Computed values

InGaZnO₄ (amorphous), Ga atom (bonded to 4 O; 3.94 Å from the defect) at an O vacancy holding one H (charge +1; as H on metal; the missing O was bonded to 2 In and 1 Zn; nearest metals In at 2.1 Å, In at 2.1 Å, Zn at 2.3 Å, Ga at 2.9 Å and Zn at 3.1 Å) / LAK on r2SCAN geometries (remark: such values missed their lab check; a learned potential made the glass; the structure isn't a minimum in HSE06) / ⁷¹Ga C_Q 13.0 MHz